Simulation summary

Task: estimate the PBE result for Ni15Al4Sb (space group P4/mmm).
Answer: E_f -0.37 eV atom⁻¹